Q: What does r2SCAN+rVV10 give for a neutral Pb atom on Ge's site in bare Ge(001)-2×1 surface (periodic surface cell, 1.28 nm²) (remark: this method missed its lab check; includes a rearrangement of the surface)?
A: The ΔE(9→3) under a dimer row, negative when favorable is -0.26 eV and the segregation energy to the 4th atomic layer from the 9th, under a dimer row (negative = energetically favored) is -0.01 eV.

Task: estimate the RPBE//r2SCAN+rVV10 result for a neutral Bi atom on Si's site in clean arsenic-terminated silicon (001) surface, 2×1 (periodic surface cell, 2.36 nm²) (remark: r2SCAN+rVV10 missed its lab check; includes a rearrangement of the surface).
Answer: ΔE(9→3) under a dimer row, negative when favorable 0.33 eV

Q: What does HSE06-D3(BJ)//r2SCAN+rVV10 give for a neutral Ga atom on Si's site in biaxially strained (+3.0%) clean Si(001)-(2×1) (periodic surface cell, 2.51 nm²) (remark: r2SCAN+rVV10 missed its lab check; a bare dimer is flat rather than buckled in some state; a structure isn't fully relaxed; includes a rearrangement of the surface; its electronic state is in doubt; on this stretched face a flat dimer may be lower; the reference has a trapped carrier, so it depends on that one's depth)?
A: The ΔE(9→3) under a dimer row, negative when favorable is -0.64 eV and the segregation energy to the 4th atomic layer from the 9th, under a dimer row (negative = energetically favored) is -1.00 eV.